Calculated properties

V2MoO6 (P42/mnm) / r²SCAN+U / net magnetic moment 0.44 μB per atom
L12 Pt3Fe (Pm-3m, No. 221) / DFT-r2SCAN / net magnetic moment 0.00 μB per atom [expt.: Pt3Fe (disordered fcc, Fm-3m): saturation moment per atom 1 μB (disordered by cold working, low temperature)]
InFeF6 (R-3, No. 148) / r²SCAN+U / net magnetic moment 0.00 μB per atom
RhCaBa3O6 (R-3c, No. 167) / DFT-r2SCAN / net magnetic moment 0.09 μB per atom
RhCdF6 (R-3, No. 148) / DFT-r2SCAN / net magnetic moment 0.12 μB per atom
CrPO4 (Imma) / r²SCAN+U / net magnetic moment 0.00 μB per atom
NiKP3O9 (R3, No. 146) / r²SCAN+U / net magnetic moment 0.14 μB per atom
natisite-type VLi2SiO5 / r²SCAN+U / net magnetic moment 0.00 μB per atom
Na3OsO6H2 (P2_1/m, No. 11) / DFT-r2SCAN / net magnetic moment 0.00 μB per atom
VZr11O24 (P1, No. 1) / r²SCAN+U / net magnetic moment 0.03 μB per atom
G-phase Al12Mn / DFT-r2SCAN / net magnetic moment 0.00 μB per atom
Ru2NiSr6O12 (C2/m, No. 12) / r²SCAN+U / net magnetic moment 0.00 μB per atom
CoCs2S2 (Ibam, No. 72) / r²SCAN+rVV10 / net magnetic moment 0.00 μB per atom
chenite Pb4CuS2O14H6 / DFT-r2SCAN / net magnetic moment 0.04 μB per atom
VMn5O8 (C2/m, No. 12) / r²SCAN+U / net magnetic moment 0.29 μB per atom
Ag2MnF6 (P-3) / r²SCAN+U / net magnetic moment 0.33 μB per atom
C-type VP3O9 / r²SCAN+U / net magnetic moment 0.15 μB per atom
BaY3B4O12 (R32, No. 155) / DFT-r2SCAN / net magnetic moment 0.05 μB per atom
MnSr2As2 (Ibam, No. 72) / r²SCAN+rVV10 / net magnetic moment 0.00 μB per atom
tetragonal CuSrO2 / DFT-r2SCAN / net magnetic moment 0.00 μB per atom
CrNa3Cl6 (P-31c, No. 163) / r²SCAN+U / net magnetic moment 0.30 μB per atom
MnK2S2 (Ibam, No. 72) / r²SCAN+rVV10 / net magnetic moment 0.00 μB per atom
MoSnO2 (P2/c, No. 13) / r²SCAN+U+rVV10 / net magnetic moment 0.00 μB per atom
InW3O9 (P6mm) / DFT-r2SCAN / net magnetic moment 0.00 μB per atom